Calculated properties

[RPBE//rev-vdW-DF2] CH4 adsorbed on Al-terminated θ-CuAl2(001) precovered with 8.2 CH3 per nm², 1.46 nm² cell (remark: the same calculation in rev-vdW-DF2 missed its lab check on clean surfaces): adsorption energy (negative values indicate binding) = 0.05 eV, adsorption energy difference from the bare surface (positive if weaker) = 0.00 eV
[r²SCAN ΔSCF] InGaZnO4 with an amorphous structure, In atom (with a share of the trapped electrons; neighbours O at 2.17, 2.19, 2.26, 2.37 and 2.55 Å; nearest metal Ga at 2.79 Å; 3.07 Å from the defect) at interstitial H (charge -1; as a hydroxyl; nearest metals Ga at 2.6 Å, Zn at 2.6 Å, Zn at 2.8 Å, In at 2.9 Å and In at 3.1 Å) (remark: not checked against measurements; a learned potential made the glass; metals trap two of the electrons, and in HSE06 such forms are almost never as stable as charge +1; without the cell's charged background, about 0.2 eV higher per unit of positive charge): In 3d XPS binding energy shift vs. the mean over In atoms in the defect-free film = 0.00 eV
[scalar-relativistic r²SCAN] an isolated pair of neutral Ga and Os atoms, lowest electronic state found, the interaction energy over the bare nuclei's repulsion (remark: not checked against measurements): screening function at an interatomic distance of 0.35 Å = 0.0843, screening function at an interatomic distance of 0.4 Å = 0.0654, screening function at an interatomic distance of 0.45 Å = 0.0517, screening function at an interatomic distance of 0.5 Å = 0.0413, screening function at an interatomic distance of 0.6 Å = 0.0260, screening function at an interatomic distance of 0.7 Å = 0.0166
[PBE0-D3(BJ) on r²SCAN+rVV10 geometries] organosilicate glass (SiCOH) with two methyl groups to three Si (modelled as Si27C18O45H54), reaction Si-O + H2O → Si-OH + H-O of one molecule with one Si-O bond, at one 1.62 Å bond picked as typical, with the attacked Si bonded to 3 O and 1 C, and the leaving O to 2 Si at an angle of 150° to the bond (remark: the same calculation in r2SCAN+rVV10 missed its lab check on reaction energies; the glass is a bond-switching model): ΔrE relative to the infinitely separated molecule and glass, negative if exoergic = 0.13 eV
[LDA] In-substituted wurtzite AlN (16.7% cation-site substitution), (0001) layer biaxially strained by -2%, one Al40In8N48 quasirandom cell, no configurational averaging (remark: not checked against measurements): a-axis length = 3.090 angstrom, cell parameter c = 5.134 angstrom
[PBEsol ΔSCF on r²SCAN+rVV10 geometries] amorphous HfO2 with 6.7 OH groups/nm², surface Hf atom (bonded to 6 O, and to 2 O of the adsorbate; 3.1 Å below the adsorbate-free surface's top heavy atom) beside reacted CF3COOH (split into C2F3O2 (on Hf) and H (on O)), areal coverage of 0.84 per square nanometer (remark: its lab check passed, but had no case like this; one small patch, and a learned potential made the glass; other products may be lower; less sure for a transition metal in a compound): hafnium 4f7/2 core-electron binding energy shift (ΔCEBE) from the same level in the substrate = 0.44 eV
[ωB97M-V//ωB97X-D3(BJ)] gaseous IrO2H2, name: dihydridodioxoiridium (remark: not checked against measurements; unsure, as CCSD(T) disagrees): ionization energy without geometry relaxation = 9.79 eV, adiabatic ionization potential = 9.40 eV
[r²SCAN+rVV10] Ru (0001), bare, reaction [C2H3O2]* + Ru(chd)(CO)3 → [C2H3O2]Ru(chd)(CO)2* + CO (Ru(chd)(CO)3 = tricarbonyl(1,3-cyclohexadiene)ruthenium) at a full inhibitor layer of acetic acid (bound by AcOH → C2H3O2* + ½ H2; 7.6 per nm²), less one molecule per cell,, lateral cell area: 1.57 nm² (remark: not checked against measurements; from a constrained structure, not a true saddle): apparent barrier (transition state vs. separated reactants) = 1.83 eV, activation energy from the adsorbed state = 2.36 eV
[r²SCAN ΔSCF on r²SCAN+rVV10 geometries] OH-terminated α-cristobalite SiO2(101) bearing 4.9 single Si–OH groups per square nanometer, C atom (in C9H21HfO3; bonded to H, O and 2 C; one of 3 alike) of the adsorbed product of the step O-H* + Hf(OiPr)4 → O-Hf(OiPr)3* + iPrOH, areal coverage of 0.61 per square nanometer (remark: not checked against measurements; the product may have lower forms): core-level C 1s binding-energy shift (relative to C bonded to H, O and 2 C in gaseous Hf(OiPr)4) = 0.11 eV, initial-state part of the C 1s shift (relative to C bonded to H, O and 2 C in gaseous Hf(OiPr)4) = 0.60 eV, final-state (screening) part of the C 1s shift (relative to C bonded to H, O and 2 C in gaseous Hf(OiPr)4) = -0.49 eV
[DD-RSH-CAM] 3R-molybdenum disulfide [R3m], P_{Mo} defect (remark: this method missed its lab check on levels): zero-phonon line (ZPL) for electron capture at q = 0 = 1.15 eV, reorganization energy for electron capture by the q = 0 defect = 0.08 eV, peak photon energy emitted if electron capture by the 0 charge state is radiative = 1.07 eV, emission FWHM at room temperature for electron capture in charge state 0 = 0.15 eV
[a mean-field microkinetic model on RPBE//rev-vdW-DF2 (worse than guessing on published processes)] thermal ALD of RuSi on Ru/Si-terminated CsCl-type RuSi(110) from Ru(EtCp)2, then SiH2I2, doses: 10 Pa for 2 s then 100 Pa for 10 s, with 5 s purges (remark: this model missed its lab check; growth from the precursor alone may be false; the model has no sink for the precursor's carbon, so any that stays limits growth; some by-products' volatility is assumed; no growth of RuSi; that may be false, as this functional puts deposition too far uphill): net Ru deposition per ALD cycle at 100 °C = 0.00 atoms/nm², net Si deposition per ALD cycle at 100 °C = 0.00 atoms/nm², net Ru deposition per ALD cycle at 200 °C = 0.00 atoms/nm², net Si deposition per ALD cycle at 200 °C = 0.00 atoms/nm², net Ru deposition per ALD cycle at 300 °C = 0.00 atoms/nm², net Si deposition per ALD cycle at 300 °C = 0.00 atoms/nm²
[r²SCAN+rVV10] Pca2_1 Hf0.5Zr0.5O2 (001) slab in vacuum (6 cation layers), polar axis c, Hf and Zr in alternate planes, with 2 × (F⁻ added on the positive face and O replaced by F on the negative face) per 26 Å² cell, faces named by its polarization as cut (remark: not checked against measurements; the film left that phase as it relaxed, and what it became depends on the search): half the slab's total excess 2D stress along the 5.04 Å lattice vector (tensile positive) = -0.52 N/m, surface excess stress per side of the slab, at right angles to the 5.04 Å cell axis (negative if compressive) = 0.96 N/m, absolute in-plane excess shear stress per surface parallel to the 5.04 Å cell edge = 0.99 N/m
[ωB97X-D3(BJ)] gaseous RhCl3, name: rhodium trichloride (remark: a ground state's spin is unsure): vibrational zero-point energy = 0.100 eV
[PW6B95-D3(BJ)//ωB97X-D3(BJ)] gas-phase formation of ZnClI and HCl from ZnCl2 and HI by protonolysis (remark: the same calculation in ωB97M-V missed its lab check on activation energies): enthalpy barrier at 298 K with respect to the free reactants on the singlet potential energy surface = -4.5 kJ mol⁻¹
[PBEsol] Lu-substituted wurtzite GaN (4.17% cation-site substitution), σ = 0, single SQS configuration, Ga46Lu2N48 (remark: not checked against measurements): ε⊥^S (static, E ⊥ c) = 10.26, static k value along c at fixed strain = 11.41
[ωB97M-V/C-PCM//B3LYP-D4] silicon–carbon bond scission by the HF2⁻ ion in water for SiC or SiCO modeled as the cluster Si(OH)3-C(SiH3)3, 3 additional explicit water molecules, 1 M etchant, associative mechanism (remark: this method missed its lab check; the change with temperature is unreliable): per-bond log10 TST rate (rate in s⁻¹) for 1 M etchant at T = 80 °C = -1.1
[LC-ωPBE-D3(BJ)/SMD//B3LYP-D4 with no outer waters] TaO(OH)3(H2O)2 + C2H4O3 = Ta(C2H2O3)(OH)3(H2O) + 2 H2O (aqueous), ligand, in any protonation state: glycolate (remark: not checked against measurements, and ωB97M-V/SMD's mean absolute error on binding constants is 8.1 log units): decadic logarithm of Keq at 25 °C = 11.2
[r²SCAN] amorphous In-Ga-Zn-O (In:Ga:Zn = 2:2:1), In atom (bonded to 5 O; 3.20 Å from the defect) at interstitial H (charge +1; as a hydroxyl; nearest metals Ga at 2.3 Å, Ga at 2.4 Å, Ga at 2.6 Å, Zn at 2.7 Å and In at 2.7 Å) (remark: such values missed their lab check, which had only other elements; a learned potential made the glass): indium-115 quadrupolar coupling C_Q = 137 MHz, η (EFG) = 0.55
[r²SCAN] amorphous indium zinc oxide with an atomic In:Zn ratio of 1:3, O atom (bonded to 1 In and 3 Zn; 3.97 Å from the defect) at interstitial H (charge +1; as a hydroxyl; nearest metals Zn at 2.4 Å, Zn at 2.4 Å, Zn at 2.5 Å, Zn at 2.9 Å and Zn at 2.9 Å) (remark: not checked against measurements; a learned potential made the glass; without the cell's charged background, about 0.2 eV higher per unit of positive charge; with the core hole its sign may differ): initial-state O 1s core-level shift (CLS) from the mean O binding energy in the defect-free film = 0.49 eV, ΔEB(O 1s, initial state) with respect to the same site in the defect-free cell = 0.01 eV
[ωB97M-V//ωB97X-D3(BJ)] gaseous Ru(MeCp)(NH2)⁺, cation of: amido(methylcyclopentadienyl)ruthenium: spin multiplicity of the ground state = 2
[PBE0-D3(BJ)/SMD//B3LYP-D4] the aqueous cleavage of the Si-O bond of Si(OH)-O at a corner of the cage Si4O6, whose other corners bear H (a cluster model of SiO2) by acid hydrolysis with H3O⁺, 3 further explicit waters, etchant at 1 mol/L, associative path (remark: this method missed its lab check; the change with temperature is unreliable; probably too high, as the hydronium must stay beside the bond): per-bond log10 TST rate (rate in s⁻¹) for 1 M etchant at T = 80 °C = 1.1, per-bond log10 TST rate (rate in s⁻¹) for 1 M etchant at T = 160 °C = 1.4
[PBEsol] rock-salt MgO with 1 Be for Mg in 16 formula units, (111) film clamped to the lattice of VN, space group Cm (remark: not checked against measurements): energy cost of straining the stress-free cell = 34.5 meV per formula unit, average biaxial stress (+ tensile, − compressive) = -11.6 GPa, imposed biaxial strain (positive values are tensile) = -2.92 %
[transition-state theory on ωB97M-V//r²SCAN+rVV10] hydroxylated m-ZrO2(-111), bridging OH coverage 4.5 nm⁻², reaction Hacac → acac* + H* (by O-H scission; Hacac = acetylacetone (enol)), 10 Pa gas pressure, 1.33 nm² cell (remark: r2SCAN+rVV10 missed its lab check on sticking probabilities; a lower path may exist; the product can fall back, so it assumes a further step that takes 1 s): log10 of the site-normalised net rate (s⁻¹) at 150 °C, parallel reactions not considered = 4.4, log10 of the site-normalised net rate (s⁻¹) at 250 °C, parallel reactions not considered = 2.8, log10 of the site-normalised net rate (s⁻¹) at 350 °C, parallel reactions not considered = 0.1, log10 of the site-normalised net rate (s⁻¹) at 450 °C, parallel reactions not considered = -1.9
[RPBE//rev-vdW-DF2] CH3N(CH3)CH2CH2NCH2 on the Si-terminated (111) surface of CoSi2 (remark: the same calculation in rev-vdW-DF2 missed its lab check): adsorption energy (negative values indicate binding) = -0.36 eV, formation energy taking CH4(g), NH3(g) and H2(g) as reference states = 6.84 eV
[RPBE//rev-vdW-DF2] Mo(111) with adsorbed CH2C(O)CHC(C)O (remark: the same calculation in rev-vdW-DF2 missed its lab check): formation energy taking CH4(g), H2O(g) and H2(g) as reference states = 5.49 eV
[LC-ωPBE-D3(BJ)/SMD//B3LYP-D4] aqueous cleavage of the Al-N bond of [Al(OH)3-NH2]⁻ (a cluster model of AlN in an alkali) by H2O2 (keeping its O-O bond), extra explicit waters: 3, etchant: 1 M, path: new group binds to the metal first (remark: this method missed its lab check; includes the metal's uptake of water; the metal may hold too few waters): ΔGRC relative to isolated reactants (T = 25 °C) = -56.1 kJ mol⁻¹, Gibbs free energy of the first transition state (Al-O bond formation) relative to the separated reactants at 25 °C = -13.3 kJ mol⁻¹, relative Gibbs energy ΔG of the intermediate (bond uncleaved, incoming non-water group bound to the metal, 25 °C, separated reactants as zero) = -57.4 kJ mol⁻¹, Gibbs energy at 25 °C of the second transition state, where the aluminum–nitrogen bond breaks, referenced to infinitely separated reactants = -40.3 kJ mol⁻¹, ΔG(separated reactants → product complex) at 25 °C = -62.0 kJ mol⁻¹
[HSE06 on r²SCAN+rVV10 geometries] tetragonal (P42/nmc) ZrO2 with Y on 12.5% of the cation sites and compensating vacancies on 3.12% of the O sites, with the dopants clustered on neighbouring sites, fully relaxed Zr28Y4O62 supercell (remark: the same calculation in r2SCAN+rVV10 missed its lab check; the polar phase is strongly distorted): total energy relative to the ferroelectric orthorhombic phase (Pca21) = -22.8 meV per formula unit
[r²SCAN] copper [Fm-3m], tensile loading in the [110] direction, uniaxial stress state: σ_true at 1% tensile strain = 1.46 GPa, σ_true at 2.5% tensile strain = 3.15 GPa, σ_true at 5% tensile strain = 4.94 GPa, σ_true at 6.2% tensile strain = 5.30 GPa, σ_true at 7.5% tensile strain = 5.41 GPa, σ_true at 8.8% tensile strain = 5.25 GPa
[r²SCAN+SOC + Boltzmann transport with a constant mean free path] NiHf2P [P21/m], DFT-r2SCAN optimised structure, b0 < a0 < c0 (remark: the same calculation in r2SCAN missed its lab check; a component's sign depends on the scattering that is assumed; so anisotropic that a polycrystal's value can lie far from the mean): direction-averaged ordinary low-field Hall coefficient RH at 295 K (negative for electrons) = 2.59 ×10⁻¹⁰ m³/C
[CCSD(T)//ωB97X-D3(BJ)] gas-phase dissociation Si(iBu)Cl2 → Si(iBu)Cl + Cl (remark: not checked against measurements): ΔE_diss(0 K) = 3.33 eV
[PBEsol] Co substituting for Si at the coincidence interface of B20 CoSi(001) with Ti(0001), area per antisite 1.15 nm², commensurate at 6:15 surface cells, twist angle of 0°, in-plane strains of 3.4% and -0.5% in Ti (remark: not checked against measurements; an idealized interface, with no sites tried inside the Ti; the partner has distorted; a lower structure may exist; the interface was relaxed in a higher electronic state): min E_seg vs. substitutional solute in bulk CoSi (E_seg < 0: segregation favored) = -0.62 eV
[RPBE] Cl substituting for Si at the (211) twin boundary in C11b WSi2, 1 solute atom per 0.85 nm² (remark: not checked against measurements): change in Griffith work of interfacial separation per solute atom (Rice-Wang, negative if embrittling), solute at the energetically preferred site on either fracture surface = -3.47 eV